According to PET-MAD-S 1.6 (machine-learned potential), RbLi2P (space group No. 166) has a shear modulus (Hill average) of 15.48 GPa, a Young's modulus (Hill average) of 37.87 GPa, an elastic constant C11 of 77.26 GPa, an elastic constant C12 of 12.33 GPa, an elastic constant C13 of 0.98 GPa and an elastic constant C33 of 38.13 GPa.
According to r2SCAN+rVV10, HfTi2Se6 (space group No. 162) has a density of states within about 0.4 eV of the Fermi level of 0.250 states/eV per atom.
At the BEEF-vdW level, YLuH4S4Cl2 (space group No. 6) (remark: doubtful) shows a hole mass (harmonic mean over directions) of 0.961 m_e.
According to HSE06+BSE, CaMgW2O8 (space group No. 82) has a binding energy of the lowest direct exciton of 1.111 eV, an energy of the lowest bright exciton of 4.101 eV and a refractive index at 589 nm with excitons of 2.144.
According to HISS, Ba2IrNiO6 (space group No. 225) has a largest spin moment on one atom of 1.806 μB.
At the DFT (LDA) level, B5N2PAs2 (space group No. 8) shows a mean electron effective mass of 0.48 m_e.
At the SevenNet-l3i5 (machine-learned potential) level, Bi2In2S (space group No. 166) (remark: doubtful: it relaxed to a cell whose proportions differ from the given one's by over 8%) shows a lowest optical phonon at the zone centre (negative if imaginary) of 12.53 cm⁻¹.
According to DFT (LDA), AuAlS2 (space group No. 166) has a volume of 19 Å³/atom.